Calculated properties

Calculations on a Ga atom (neighbours O at 1.88, 1.92, 1.94, 1.95 and 1.96 Å; nearest metal Zn at 2.80 Å) in low-density amorphous InGaZnO₄ (5.24 g/cm³) (defect-free, quenched sample 2) with r²SCAN (remark: not checked against measurements; a learned potential made the glass) yield a Ga 1s BE shift (initial state only) vs. mean Ga BE of the defect-free film of -0.57 eV.